CaZrO3 in its perovskite form, (111) film at 0% biaxial strain, space group P21/c, pseudocubic axes a ≤ b ≤ c | PBEsol on r²SCAN+rVV10 geometries (remark: this method missed its lab check) | optical dielectric constant ε_opt (E ∥ a) 4.62 | high-frequency dielectric constant along b 4.71 | ε^∞_cc 4.71
gas-phase DI channel e⁻ + TiCl(NH2) → 2e⁻ + Ti(NH2)⁺ + Cl | r²SCAN-D4//ωB97X-D3(BJ) (remark: not checked against measurements) | minimum energy thermochemically required for the reaction at 0 K 11.49 eV
zinc monoselenide (ZnSe), point defect Mg_Zn, neutral, 1e20 defects/cm³ | HSE06 (partly with r²SCAN force constants) + T-matrix and Boltzmann transport (remark: the same calculation in r2SCAN missed its lab check) | phononic thermal conductivity kph at 200 K 25.0 W/m-K | phononic thermal conductivity kph at 400 K 11.7 W/m-K | phononic thermal conductivity kph at 600 K 7.26 W/m-K
IrAl [Pm-3m], randomly placed interstitial O atoms, 6.1 per 100 lattice sites | GGA-PBEsol (remark: a cell changed shape, which a film might not allow; not fully relaxed) | typical O–O NN distance 3.48 angstrom | typical dNN(O→Al) 1.81 angstrom | typical dNN(O→Ir) 2.05 angstrom | typical Al–Al NN distance 2.92 angstrom | typical dNN(Al→Ir) 2.51 angstrom | typical Ir–Ir NN distance 2.93 angstrom
aqueous-phase Si–N bond cleavage by H2O, aided by ethylenediamine, in the SiN_x model cluster Si(NHSiH3)2F-NHSiH3, 3 further explicit waters, etchant at 1 mol/L, a second alternative to the lowest path found, associative path | PBE0-D3(BJ)/SMD//B3LYP-D4 (remark: this method missed its lab check; ωB97M-V's Si-N barriers are far below those from measured etch rates) | ΔG‡ at 25 °C (maximum rise in G from the reactants or any prior minimum) 52.5 kJ/mol
a parallel bilayer of InSe sliding from AbbA BccB to AbbA CaaC stacking, at -4% biaxial strain, sites lettered from the bottom, anions in capitals | rev-vdW-DF2 (remark: not checked against measurements) | a (fixed at the monolayer value for the given strain) 3.873 angstrom | Δ(V_vac,top − V_vac,bottom) 34.1 mV | 2D ferroelectric polarization (half the magnitude of the out-of-plane dipole change per area on switching) 0.151 pC/m | monolayer 2D elastic constant C11 66.5 N/m | monolayer 2D elastic constant C12 22.5 N/m
amorphous In-Ga-Zn oxide (In:Ga:Zn = 3:1:2), O atom (bonded to 3 In and 1 Ga at 1.94 to 2.29 Å), defect-free, quenched sample 6 | r²SCAN with semicore states (remark: such values missed their lab check; a learned potential made the glass) | nuclear quadrupole coupling constant C_Q of ¹⁷O 2.22 MHz
adsorbed WF6 on an unsupported WSe2 monolayer, coverage 0.66 per nm², intact | r²SCAN+rVV10 (remark: not checked against measurements; the gap nearly closes, so it's sensitive to the cell and method) | binding energy to the surface (negative if bound) -0.30 eV
(Mg_Ga + Hf_Ga) pair at the 180° (10-10) DW in wz-GaN, the zigzag inversion boundary IDB*, charge 0, defect at (0.333, 0.667, 0) and (-0.667, -0.333, 0) of the non-polar parent's cell, one defect per 99 Å² of wall | LDA on r²SCAN+rVV10 geometries (remark: not checked against measurements) | defect binding energy at the domain wall, where positive values favour binding 0.164 eV | magnitude of the energy change of the defect from one domain to the other 0.000 eV
m-hafnium(IV) oxide, point defect Re_Hf | r²SCAN | Bader charge of the Re atom in charge state +3 3.06 e | Bader charge of the Re atom in charge state +2 2.83 e | Bader charge of the Re atom in charge state +1 2.58 e | Bader charge of the Re atom in charge state 0 2.28 e | Bader charge of the Re atom in charge state -1 1.85 e | Bader charge of the Re atom in charge state -3 1.02 e
Pt_Mo–H_ad complex in free-standing monolayer 2H-MoS2 | dielectric-dependent range-separated hybrid r²SCAN (remark: such values missed their lab check) | charge-state transition level (2+/1+) referenced to the VBM -0.07 eV | charge-state transition level (2+/1+) under the CBM 2.82 eV | position of the +2/+1 defect transition level relative to E_vac -6.73 eV | charge-state transition level (1+/0) referenced to the VBM 0.99 eV | donor ionization energy (1+/0) 1.76 eV | position of the +1/0 defect transition level relative to E_vac -5.67 eV
Al(N(CH3)2)2 adsorbed on Al-terminated θ-CuAl2(001) | rev-vdW-DF2 | ΔΦ upon adsorption (1 adsorbate per 1.46 nm²) -0.74 eV | top harmonic vibrational frequency of the adsorbed species 2990 cm-1
rutile TiO2 supercell (12 formula units) containing 2 oxygen vacancies and 4 Al substituting for Ti, lowest arrangement found, stress-free, space group Pmma, the ideal rutile cell's axes a ≤ b, single domain at 0 K and fixed strain | r²SCAN+rVV10 with PBEsol's Born charges and ε∞ (remark: this method missed its lab check; undoped rutile TiO2 comes out much too soft) | average static permittivity ⟨εs⟩ 27.3 | static k-value in the a direction 20.5 | static dielectric constant along b 20.5 | static dielectric tensor component εcc 41.0
amorphous InGaZnO_x (In/Ga/Zn molar ratio 1/3/2), Zn atom (neighbours O at 1.90, 1.92, 1.93 and 2.14 Å; nearest metal Zn at 2.84 Å; 2.73 Å from the defect) at interstitial H (charge +1; as a hydroxyl; nearest metals Ga at 2.5 Å, Zn at 2.7 Å, In at 2.8 Å, Ga at 3.4 Å and Ga at 3.4 Å) | r²SCAN ΔSCF (remark: not checked against measurements; a learned potential made the glass; without the cell's charged background, about 0.2 eV higher per unit of positive charge) | Zn 2p chemical shift in binding energy, referenced to the average of all Zn sites in the defect-free film 0.25 eV
HF-dosed hydroxylated m-ZrO2(-111), 4.5 bridging OH/nm² before dosing and 4.5 HF/nm² adsorbed, 1.33 nm² cell | r²SCAN+rVV10 (remark: a rebuilt layer, which a real surface needn't reach) | initial mean Bader charge of surface O later bonded to 1 added H -1.28 e | Q_Bader (mean, after modification) of surface O bonded to 1 added H -1.28 e | average backbond length to Zr before the modification for surface O bound to 1 of the added H (intact backbonds only) 2.139 angstrom | avg. O-Zr back bond length, modified surface, intact bonds, surface O with 1 added H 2.293 angstrom
F-modified (100) Si (2×1 reconstruction, starting termination of one Cl per dimer atom, 1.7 F-for-Cl substitutions per nm²), recoil ejection of F from the surface, kick along the outward normal to the F atom, which has 1 F-Si bond to the surface and lies 0.44 Å below the highest atom, 1.18 nm² cell at 0 K, one trajectory after a recoil of 6.889 eV | r²SCAN molecular dynamics | local magnetic moment in the atomic spheres of the F at 6.74 fs 0.00 μ_B | local magnetic moment in the atomic spheres of the F at 14.89 fs 0.00 μ_B | local magnetic moment in the atomic spheres of the F at 25.29 fs 0.32 μ_B | local magnetic moment in the atomic spheres of the F at 36.22 fs 0.48 μ_B | local magnetic moment in the atomic spheres of the F at 52.19 fs 0.55 μ_B | local magnetic moment in the atomic spheres of the F at 70.47 fs 0.59 μ_B
InP [F-43m], intrinsic stacking fault on (111), with 10×10²⁰ free holes per cm³ | LDA on r²SCAN geometries (remark: not checked against measurements) | planar fault energy 23.0 mJ/m²
the gas-phase dissociative electron attachment e⁻ + RhCp(CO)(PMe3) → Rh(CO)(PMe3)⁻ + Cp | r²SCAN-D4//ωB97X-D3(BJ) (remark: not checked against measurements) | minimum energy thermochemically required for the reaction at 0 K 2.50 eV
AlMe3 adsorbed on α-cristobalite SiO2(101) with 4.9 OCH3 per nm², coverage 0.61 per nm², intact | r²SCAN+rVV10 (remark: at best metastable, as a reacted form is lower in r2SCAN+rVV10) | net atoms-in-molecules (Bader) charge on the adsorbate 0.03 e | E_vac(after adsorption) − E_vac(before adsorption) 0.63 eV
sixth transition state in the aqueous cleavage of the Si-N bond of Si(NH2)3-N(SiH3)2 (a cluster model of silicon nitride) by water (helped by HF), 3 further explicit waters, etchant at 1 mol/L, associative path; at this point: 2 H transfers | ωB97M-V/SMD//B3LYP-D4 | WBI(Si–N_leaving) 0.41 | central Si atomic charge (IAO) 1.72 e | leaving N atom charge (IAO) -1.10 e
hafnium metal (Hf) [P63/mmc, no. 194], (0001) I1 intrinsic stacking fault | r²SCAN (remark: rough) | normal displacement across the fault (positive for expansion) 0.06 angstrom
gaseous CH2Cl2, name: dichloromethane | ωB97M-V//ωB97X-D3(BJ) (remark: not checked against measurements; spin-contaminated) | vertical photodetachment energy of the anion (loosely associated fragments) 3.98 eV
SrF2(111), 1.29 nm² cell | r²SCAN+rVV10 | valence band maximum of the slab relative to vacuum -8.15 eV | vacuum-aligned CBM energy of the slab -0.95 eV
tungsten silicide (WSi2), step running along the [1-10] direction on the (110) facet, C11b structure, unreconstructed, one layer high, from the vicinal (2 2 -1) surface with terraces 15.6 Å wide, third lowest-energy edge termination in PBEsol at midway chemical potentials, whose least coordinated atom is W with 5 neighbours, with 1 fewer Si atom per period than the crystal and its terraces would have, mean over the W atoms with 8 neighbours within 3.13 Å | GGA-PBEsol | outward displacement from the bulk position normal to the vicinal surface -0.12 angstrom | mean bond-length relaxation (d − d_bulk)/d_bulk -1.2 % | centre of the occupied d band (εd − EF) -2.37 eV
H3PO4-promoted Si–N hydrolysis of the silicon nitride model cluster SiF3-N(SiH3)2 in water, 3 further explicit waters, etchant at 1 mol/L, associative path | PBE0-D3(BJ)/SMD//B3LYP-D4 (remark: this method missed its lab check) | free energy of the pre-reaction complex with respect to the isolated reactants at 25 °C 25.6 kJ/mol | free energy of the Si–O bond-forming transition state TS1 relative to the isolated reactants at 25 °C 40.4 kJ/mol | Gibbs free energy at 25 °C of adduct intermediate Int1 referenced to the infinitely separated reactants 16.5 kJ/mol | ΔG of the second intermediate vs. separated reactants (adduct, 25 °C) 29.6 kJ/mol | free energy of the third activated complex (H transfer) relative to the sum of the individual reactant free energies at 25 °C 34.8 kJ/mol | free energy of adduct intermediate IM3 with respect to the isolated reactants at 25 °C 10.1 kJ/mol
amorphous Ga-Zn-O with Ga:Zn = 5:1, O atom (bonded to 2 Ga and 1 Zn at 1.85 to 1.99 Å), defect-free, quenched sample 1 | r²SCAN (remark: such values missed their lab check; a learned potential made the glass) | nuclear quadrupole coupling constant C_Q of ¹⁷O 3.04 MHz | asymmetry parameter η of the electric field gradient tensor 0.58
free-standing (001) slab of polar orthorhombic (Pca21) Hf0.5Zr0.5O2 with 6 cation layers, polar axis c, Hf and Zr in alternate planes, in-plane lattice relaxed, with areas as cut, with 1 × (OH⁻ added on the positive face and H⁺ added on the negative face) per 26 Å² cell | r²SCAN+rVV10 (remark: not checked against measurements) | γ_surf (mean of both faces, relative to the crystal and free H2O at 0 K) 1.43 J/m^2 | excess energy over the bulk monoclinic (P21/c) polymorph and free H2O molecules at 0 K 432.3 meV per cation | total energy of the corresponding bulk phase relative to the bulk m-phase (P21/c) 39.3 meV per cation
formation of surface-bound CHCHCHCHCCH from adsorbed cyclo[C(CH)CHCHCHCH] on the Si termination of PtSi(011) (lattice constants b < a < c) | optB88-vdW//rev-vdW-DF2 (remark: the same calculation in rev-vdW-DF2 missed its lab check) | transition-state energy relative to the adsorbed reactant 1.66 eV
gas-phase ion-pair formation e⁻ + AlMe2(AsH3) → AlMe2⁻ + AsH3⁺ + e⁻ | B2GP-PLYP-D3(BJ)//ωB97X-D3(BJ) (remark: not checked against measurements) | minimum energy thermochemically required for the reaction at 0 K 9.15 eV
Cl on O's site in amorphous In-Ga-Zn oxide (In:Ga:Zn = 1:4:1), at an O site originally bonded to Ga at 1.90 Å, Ga at 1.90 Å, Ga at 1.92 Å | r²SCAN (remark: a learned potential made the glass; not checked against measurements; one site in one model; may include the glass's own relaxation; includes a lasting rearrangement of the glass) | charge-state transition level (1+/1-) under the CBM -0.41 eV
wurtzite Al0.75Sc0.25N with 8.33% Mg and 8.33% Hf on the cation sublattice, stress-free, one quasi-random Al28Sc12Hf4Mg4N48 cell, single domain | GGA-PBEsol (remark: the same calculation in r2SCAN+rVV10 missed its lab check) | piezoelectric tensor component d33 42.9 pm/V | piezoelectric tensor component d31 -15.2 pm/V | piezoelectric tensor component d15 -2.6 pm/V | clamped-film piezoelectric coefficient d33,f along c 18.28 pm/V
HF2⁻-mediated cleavage of the Si-O bond of Si(OH)2F-OH in water, 3 further explicit waters, etchant at 1 mol/L, associative path | ωB97M-V/SMD//B3LYP-D4 (remark: this method missed its lab check) | ΔGPC relative to isolated reactants (T = 25 °C) -17.5 kJ/mol